Calculated properties

compound & space group & case & functional & result \\
\hline
Zr$_{6}$N$_{2}$O & Pnnm & neutral V$_{O}$, 36-site supercell & HISS & mean density of states in a window of roughly ±0.4 eV centred on E$_{F}$ 0.421 states/eV per atom \\
PtCo$_{3}$Sc$_{2}$ & P6$_{3}$/mmc & neutral Co$_{Pt}$, 36-site supercell & HISS & mean density of states in a window of roughly ±0.4 eV centred on E$_{F}$ 0.350 states/eV per atom; spin polarisation near the Fermi level -12.28 %; total spin magnetic moment of the cell 22.26 μB; maximum local spin moment 1.861 μB \\